[scalar-relativistic MP2] an isolated pair of neutral Mn and W atoms, lowest electronic state found, relative to the separate atoms (remark: not checked against measurements; lacks spin-orbit coupling, which matters here; less sure, as one determinant describes the pair poorly; far from CCSD(T), as second order isn't enough): interaction energy ΔE_int at 1.5 Å = -4.793 eV
[scalar-relativistic ωB97M-V] P–Cs pair (neutral atoms, isolated), lowest electronic state found, relative to the separate atoms (remark: not checked against measurements): interaction energy ΔE_int at 1.2 Å = 77.24 eV, interaction energy ΔE_int at 1.3 Å = 52.51 eV, interaction energy ΔE_int at 1.4 Å = 35.18 eV, interaction energy ΔE_int at 1.5 Å = 23.26 eV, interaction energy ΔE_int at 1.6 Å = 15.20 eV, interaction energy ΔE_int at 1.8 Å = 6.196 eV
[scalar-relativistic MP2] an isolated pair of neutral Ga and As atoms, lowest electronic state found, relative to the separate atoms (remark: not checked against measurements): interaction energy ΔE_int at 0.25 Å = 10404.2 eV, interaction energy ΔE_int at 0.7 Å = 529.8 eV, interaction energy ΔE_int at 0.8 Å = 297.3 eV, interaction energy ΔE_int at 0.9 Å = 170.9 eV, interaction energy ΔE_int at 1 Å = 102.1 eV, interaction energy ΔE_int at 1.1 Å = 62.86 eV
[scalar-relativistic r2SCAN] an isolated pair of neutral Si and Mn atoms, lowest electronic state found, relative to the separate atoms (remark: not checked against measurements): interaction energy ΔE_int at 0.45 Å = 976.9 eV, interaction energy ΔE_int at 0.5 Å = 723.8 eV, interaction energy ΔE_int at 0.6 Å = 425.0 eV, interaction energy ΔE_int at 0.7 Å = 265.0 eV, interaction energy ΔE_int at 0.8 Å = 163.3 eV, interaction energy ΔE_int at 0.9 Å = 98.28 eV
[scalar-relativistic CCSD(T)] Ga–Hg pair (neutral atoms, isolated), lowest electronic state found, relative to the separate atoms (remark: not checked against measurements): interaction energy ΔE_int at 1.4 Å = 34.74 eV, interaction energy ΔE_int at 1.5 Å = 22.45 eV, interaction energy ΔE_int at 1.6 Å = 14.52 eV, interaction energy ΔE_int at 1.8 Å = 5.986 eV, interaction energy ΔE_int at 2 Å = 2.337 eV, interaction energy ΔE_int at 2.2 Å = 0.789 eV
[scalar-relativistic LDA] Mo–Bi pair (neutral atoms, isolated), lowest electronic state found, relative to the separate atoms (remark: not checked against measurements): interaction energy ΔE_int at 0.9 Å = 468.9 eV, interaction energy ΔE_int at 1 Å = 298.3 eV, interaction energy ΔE_int at 1.1 Å = 195.1 eV
[scalar-relativistic LDA] Ar–Kr pair (neutral atoms, isolated), lowest electronic state found, relative to the separate atoms (remark: the same calculation in r2SCAN missed its lab check on noble gases' repulsion below 80 eV): interaction energy ΔE_int at 3 Å = 0.060 eV, interaction energy ΔE_int at 3.25 Å = -0.015 eV, interaction energy ΔE_int at 3.5 Å = -0.032 eV
[scalar-relativistic PBE0] Rb–Lu pair (neutral atoms, isolated), lowest electronic state found, relative to the separate atoms (remark: not checked against measurements): interaction energy ΔE_int at 1.4 Å = 45.39 eV, interaction energy ΔE_int at 1.5 Å = 32.00 eV, interaction energy ΔE_int at 1.6 Å = 22.70 eV, interaction energy ΔE_int at 1.8 Å = 11.74 eV, interaction energy ΔE_int at 2 Å = 6.234 eV, interaction energy ΔE_int at 2.2 Å = 3.378 eV
[scalar-relativistic r2SCAN] an isolated pair of neutral Rh and Ir atoms, lowest electronic state found, relative to the separate atoms (remark: not checked against measurements): interaction energy ΔE_int at 0.4 Å = 7805.4 eV, interaction energy ΔE_int at 0.45 Å = 5406.6 eV, interaction energy ΔE_int at 0.5 Å = 3835.3 eV, interaction energy ΔE_int at 0.6 Å = 2081.5 eV, interaction energy ΔE_int at 0.7 Å = 1193.6 eV, interaction energy ΔE_int at 0.8 Å = 693.5 eV
[scalar-relativistic CCSD(T)] He–Pb pair (neutral atoms, isolated), lowest electronic state found, relative to the separate atoms (remark: not checked against measurements): interaction energy ΔE_int at 0.35 Å = 764.1 eV, interaction energy ΔE_int at 0.4 Å = 542.1 eV, interaction energy ΔE_int at 0.45 Å = 393.1 eV, interaction energy ΔE_int at 0.5 Å = 291.1 eV
[scalar-relativistic CCSD(T)] an isolated pair of neutral Mg and Co atoms, lowest electronic state found, relative to the separate atoms (remark: not checked against measurements): interaction energy ΔE_int at 2 Å = 0.861 eV, interaction energy ΔE_int at 2.2 Å = 0.194 eV
[scalar-relativistic r2SCAN] an isolated pair of neutral Y and Pd atoms, lowest electronic state found, relative to the separate atoms (remark: not checked against measurements): interaction energy ΔE_int at 2.2 Å = -3.407 eV
[scalar-relativistic LDA] In–Au pair (neutral atoms, isolated), lowest electronic state found, relative to the separate atoms (remark: not checked against measurements): interaction energy ΔE_int at 0.9 Å = 492.4 eV, interaction energy ΔE_int at 1 Å = 312.4 eV, interaction energy ΔE_int at 1.1 Å = 201.0 eV, interaction energy ΔE_int at 1.2 Å = 130.4 eV, interaction energy ΔE_int at 1.3 Å = 84.93 eV, interaction energy ΔE_int at 1.4 Å = 54.32 eV
[scalar-relativistic CCSD(T)] Al–K pair (neutral atoms, isolated), lowest electronic state found, relative to the separate atoms (remark: not checked against measurements): interaction energy ΔE_int at 0.125 Å = 12270.8 eV, interaction energy ΔE_int at 0.15 Å = 8950.5 eV, interaction energy ΔE_int at 0.2 Å = 5163.8 eV, interaction energy ΔE_int at 0.25 Å = 3244.3 eV, interaction energy ΔE_int at 0.3 Å = 2198.7 eV, interaction energy ΔE_int at 0.35 Å = 1589.6 eV
[scalar-relativistic r2SCAN] an isolated pair of neutral He and Mo atoms, lowest electronic state found, relative to the separate atoms (remark: not checked against measurements): interaction energy ΔE_int at 0.07 Å = 9956.7 eV, interaction energy ΔE_int at 0.1 Å = 5813.5 eV, interaction energy ΔE_int at 0.125 Å = 4023.9 eV, interaction energy ΔE_int at 0.15 Å = 2915.6 eV, interaction energy ΔE_int at 0.2 Å = 1699.6 eV, interaction energy ΔE_int at 0.25 Å = 1102.4 eV
[scalar-relativistic LDA] C–Lu pair (neutral atoms, isolated), lowest electronic state found, relative to the separate atoms (remark: not checked against measurements): interaction energy ΔE_int at 0.2 Å = 6866.8 eV, interaction energy ΔE_int at 0.25 Å = 4160.3 eV, interaction energy ΔE_int at 0.3 Å = 2702.0 eV, interaction energy ΔE_int at 0.35 Å = 1822.4 eV, interaction energy ΔE_int at 0.4 Å = 1258.1 eV, interaction energy ΔE_int at 0.45 Å = 889.1 eV
[scalar-relativistic MP2] O–Zr pair (neutral atoms, isolated), lowest electronic state found, relative to the separate atoms (remark: not checked against measurements): interaction energy ΔE_int at 0.3 Å = 2584.5 eV, interaction energy ΔE_int at 0.35 Å = 1757.0 eV, interaction energy ΔE_int at 0.4 Å = 1236.3 eV, interaction energy ΔE_int at 0.45 Å = 897.7 eV, interaction energy ΔE_int at 0.5 Å = 668.4 eV, interaction energy ΔE_int at 0.6 Å = 383.5 eV
[scalar-relativistic LDA] Se–Ru pair (neutral atoms, isolated), lowest electronic state found, relative to the separate atoms (remark: not checked against measurements): interaction energy ΔE_int at 0.3 Å = 9285.8 eV, interaction energy ΔE_int at 0.35 Å = 6186.1 eV, interaction energy ΔE_int at 0.4 Å = 4322.8 eV, interaction energy ΔE_int at 0.45 Å = 3130.2 eV, interaction energy ΔE_int at 0.5 Å = 2233.1 eV, interaction energy ΔE_int at 0.6 Å = 1190.6 eV
[scalar-relativistic MP2] Ru–Hg pair (neutral atoms, isolated), lowest electronic state found, relative to the separate atoms (remark: not checked against measurements): interaction energy ΔE_int at 0.4 Å = 7956.8 eV, interaction energy ΔE_int at 1 Å = 278.8 eV, interaction energy ΔE_int at 1.1 Å = 178.5 eV, interaction energy ΔE_int at 1.2 Å = 116.8 eV, interaction energy ΔE_int at 1.3 Å = 76.82 eV, interaction energy ΔE_int at 1.4 Å = 50.31 eV
[scalar-relativistic LDA] Be–Lu pair (neutral atoms, isolated), lowest electronic state found, relative to the separate atoms (remark: not checked against measurements): interaction energy ΔE_int at 1 Å = 36.93 eV, interaction energy ΔE_int at 1.1 Å = 23.53 eV, interaction energy ΔE_int at 1.2 Å = 15.34 eV, interaction energy ΔE_int at 1.3 Å = 10.31 eV, interaction energy ΔE_int at 1.4 Å = 7.150 eV, interaction energy ΔE_int at 1.5 Å = 5.071 eV
[scalar-relativistic ωB97M-V] an isolated pair of neutral Mn and Rh atoms, lowest electronic state found, relative to the separate atoms (remark: not checked against measurements): interaction energy ΔE_int at 0.25 Å = 11407.2 eV, interaction energy ΔE_int at 0.3 Å = 7359.7 eV, interaction energy ΔE_int at 0.35 Å = 4936.3 eV, interaction energy ΔE_int at 0.4 Å = 3439.5 eV, interaction energy ΔE_int at 0.45 Å = 2460.0 eV, interaction energy ΔE_int at 0.5 Å = 1806.7 eV
[scalar-relativistic r2SCAN] K–Tl pair (neutral atoms, isolated), lowest electronic state found, relative to the separate atoms (remark: not checked against measurements; lacks spin-orbit coupling, which matters here): interaction energy ΔE_int at 1 Å = 178.7 eV, interaction energy ΔE_int at 1.1 Å = 119.7 eV, interaction energy ΔE_int at 1.2 Å = 81.53 eV, interaction energy ΔE_int at 1.3 Å = 56.19 eV, interaction energy ΔE_int at 1.4 Å = 39.07 eV, interaction energy ΔE_int at 1.5 Å = 27.38 eV
[scalar-relativistic PBE0] an isolated pair of neutral Ca and Hf atoms, lowest electronic state found, relative to the separate atoms (remark: not checked against measurements): interaction energy ΔE_int at 0.3 Å = 8235.1 eV, interaction energy ΔE_int at 0.35 Å = 5486.8 eV, interaction energy ΔE_int at 0.4 Å = 3765.8 eV, interaction energy ΔE_int at 0.45 Å = 2627.6 eV, interaction energy ΔE_int at 0.5 Å = 1874.8 eV, interaction energy ΔE_int at 0.6 Å = 1026.5 eV
[scalar-relativistic MP2] Rb–Sr pair (neutral atoms, isolated), lowest electronic state found, relative to the separate atoms (remark: not checked against measurements): interaction energy ΔE_int at 3.75 Å = 0.234 eV, interaction energy ΔE_int at 4 Å = 0.114 eV